First-principles data

Ga5AlAs4Sb2 (#1), neutral vacant Ga site (VGa) (site 4 of 5), 24 atoms/cell by r²SCAN -> avg. 1NN radial relaxation around the defect (+ outward, − inward) -0.080 Å, largest displacement magnitude among host-lattice atoms 0.111 Å
InAlSb2 (P3m1), neutral In vacancy, 36-atom cell by GGA-PBEsol -> avg. 1NN radial relaxation around the defect (+ outward, − inward) -0.469 Å, largest displacement magnitude among host-lattice atoms 0.519 Å
Ni2AsSb (P-6m2), neutral As-on-Ni antisite, 32-atom cell by GGA-PBE -> avg. 1NN radial relaxation around the defect (+ outward, − inward) 0.123 Å, largest displacement magnitude among host-lattice atoms 0.194 Å
PbMoO4 (lead molybdate) (#15), neutral vacant Pb site (VPb), 24 atoms/cell by GGA-PBEsol -> avg. 1NN radial relaxation around the defect (+ outward, − inward) 0.230 Å, largest displacement magnitude among host-lattice atoms 0.690 Å
ordered Mg0.5Cd0.5Se (#160), neutral vacant Se site (VSe) (next to 3 Cd and 1 Mg), 28 atoms/cell by r²SCAN -> avg. 1NN radial relaxation around the defect (+ outward, − inward) -0.328 Å, largest displacement magnitude among host-lattice atoms 0.632 Å
Sc2InAlO6 (#146), neutral vacant O site (VO) (site 1 of 2), 40 atoms/cell by r²SCAN -> avg. 1NN radial relaxation around the defect (+ outward, − inward) 0.031 Å, largest displacement magnitude among host-lattice atoms 0.302 Å
GeSi5 (#156), neutral vacant Si site (VSi) (site 3 of 5), 24 atoms/cell by GGA-PBE -> avg. 1NN radial relaxation around the defect (+ outward, − inward) 0.406 Å, largest displacement magnitude among host-lattice atoms 0.692 Å
Pb3Ti2SnO9 (#35), neutral vacant O site (VO) (next to 2 Ti), 30 atoms/cell by GGA-PBE -> avg. 1NN radial relaxation around the defect (+ outward, − inward) 0.158 Å, largest displacement magnitude among host-lattice atoms 0.293 Å